Computed values

According to DFT-PBEsol, orthorhombic K2Ca2IBr5 (space group Amm2) has a bulk modulus of 19 GPa.
At the DFT-PBEsol level, ZrRuCoGa (space group F-43m) shows a bulk modulus of 200 GPa.
At the PET-MAD-S 1.6+D3(BJ) (machine-learned potential) level, cubic CsRbKP (space group F-43m) shows a bulk modulus of 19 GPa.
At the SevenNet-l3i5 (machine-learned potential) level, tetragonal CoAg2SnTe4 (space group I-42m) (remark: not the ground state) shows a bulk modulus of 40 GPa.
At the PET-OMAD-S (machine-learned potential) level, monoclinic In2Ga4AsP3Bi2 (space group C2) shows a bulk modulus of 56 GPa.
At the PET-OMAD-S (machine-learned potential) level, orthorhombic Ag3Au5 (space group Amm2) shows a bulk modulus of 140 GPa.
At the HISS level, monoclinic Sr2CaMoO6 (space group C2/m) shows a bulk modulus of 131 GPa.
At the DFT-HSE06 level, cubic YAgSn (space group F-43m) shows a bulk modulus of 75 GPa.
According to PET-OMAD-S (machine-learned potential), Ba3MgSe4 (space group Pm-3m) has a bulk modulus of 41 GPa.
At the PET-OMat-S (machine-learned potential) level, Pt4Al3GaGe4 (space group P-43m) shows a bulk modulus of 119 GPa.
According to DFT-PBEsol, tetragonal BeSiSb2 (space group I-42d) has a bulk modulus of 62 GPa.
According to rVV10, triclinic SnPt3S4Se2Te2 (space group P1) has a bulk modulus of 46 GPa.
According to DFT-PBEsol, monoclinic Cs4H4TeSSe2 (space group Cm) has a bulk modulus of 9 GPa.
At the MACE-MPA-0 (machine-learned potential) level, tetragonal YCoAl5 (space group P4/mmm) shows a bulk modulus of 105 GPa.
At the PET-OMAD-S (machine-learned potential) level, hexagonal ScPt2Al3 (space group P6/mmm) shows a bulk modulus of 134 GPa.
At the PET-OMAD-S (machine-learned potential) level, orthorhombic WMoRuPt (space group Pmmm) shows a bulk modulus of 290 GPa.
At the DFT-PBEsol level, monoclinic SrHfNbVO8 (space group Cm) shows a bulk modulus of 53 GPa.
At the HSE06+D3(BJ) level, trigonal ZrVBr6 (space group P-31m) shows a bulk modulus of 16 GPa.
According to rVV10, orthorhombic BeZnBr4 (space group I222) has a bulk modulus of 13 GPa.
According to PET-OMat-S (machine-learned potential), ScNiGe (space group P63mc) has a bulk modulus of 112 GPa.
At the DFT-PBEsol level, La2PbTiO6 (space group R-3) shows a bulk modulus of 103 GPa.
At the DFT (LDA) level, tetragonal Ga2SnTe (space group I-42d) shows a bulk modulus of 48 GPa.
According to MACE-MPA-0 (machine-learned potential), cubic Ta6AlGe (space group Pm-3) has a bulk modulus of 183 GPa.
At the DFT-PBEsol level, cubic KNa2P (space group Fm-3m) shows a bulk modulus of 25 GPa.
At the DFT-PBEsol level, trigonal TlPbGaF6 (space group P3) shows a bulk modulus of 13 GPa.
According to DFT-PBEsol, orthorhombic TiV2C2 (space group Immm) has a bulk modulus of 217 GPa.
According to SevenNet-0 (machine-learned potential), rhombohedral Li3SbS3Te (space group R3m) has a bulk modulus of 10 GPa.
According to PET-MAD-S 1.6 (machine-learned potential), hexagonal CaAu2Ga3 (space group P6/mmm) has a bulk modulus of 72 GPa.
At the MACE-MPA-0 (machine-learned potential) level, orthorhombic Ti6CdCu2 (space group Fmmm) shows a bulk modulus of 118 GPa.
At the DFT-PBEsol level, trigonal Ag2GaTlO4 (space group P-3m1) shows a bulk modulus of 124 GPa.
At the PET-OMat-S (machine-learned potential) level, triclinic Ga3AlInBi3Sb2 (space group P1) shows a bulk modulus of 37 GPa.
According to DFT-PBEsol, Y3ScAl4Ge4 (space group Cm) has a bulk modulus of 89 GPa.